DFT results

- tetragonal Mo4Ta5 (space group I4/mmm), (1 1 0) slab, 13.6 Å thick: DFT-r2SCAN work function 4.76 eV
- Pd3CuSe6 (space group R3), C substituting for Se (site 1 of 2), 1 in 24: r2SCAN+rVV10 density of states within about 0.4 eV of the Fermi level 0.459 states/eV per atom
- beta-Nb2C (space group P-31m), W substituting for Nb, 1 in 18: DFT-PBEsol density of states within about 0.4 eV of the Fermi level 0.447 states/eV per atom
- CsCl-type CoSi, Ti_{Co} center, with 6.25% titanium: DFT-r2SCAN (remark: doubtful) lattice constant a 2.781 Å, mean distance from the doped site to its 8 nearest neighbours 2.460 Å, change in volume per atom 2.025 %
- trigonal AgCu2Pd3 (space group P-3m1), (10-10) slab, 4.7 Å thick: DFT (LDA) density of states within about 0.2 eV of the Fermi level 0.731 states/eV per atom
- monoclinic FePSe (space group P2_1/c), (0 0 1) slab, 7.9 Å thick: DFT-HSE06 (remark: doubtful) work function 4.92 eV
- trigonal AgAl5 (space group P-3m1), (10-10) slab, 7.4 Å thick: mBEEF (remark: doubtful: it includes the strain energy of another functional's geometry) surface energy 0.84 J/m2
- tetragonal Al2SiZr (space group I4/mmm), (1 0 0) slab, 5.7 Å thick: r2SCAN+rVV10 (remark: doubtful) density of states within about 0.2 eV of the Fermi level 0.503 states/eV per atom
- rhombohedral AlCTi3 (space group R-3m), Cl_{C} center, on 1 of 7 sublattice sites: BEEF-vdW density of states within about 0.4 eV of the Fermi level 0.888 states/eV per atom
- monoclinic AgCuS6 (space group C2/m): r2SCAN+D3(BJ) density of states within about 0.2 eV of the Fermi level 0.329 states/eV per atom
- tetragonal CsNbTe4Tl2 (space group I-42m), (1 0 0) slab, 12.3 Å thick: DFT-r2SCAN electron affinity 3.98 eV
- monoclinic Au2Cu5Pd4 (space group C2/m), (1 0 0) slab, 19.2 Å thick: DFT-HSE06 (remark: doubtful) density of states within about 0.2 eV of the Fermi level 0.196 states/eV per atom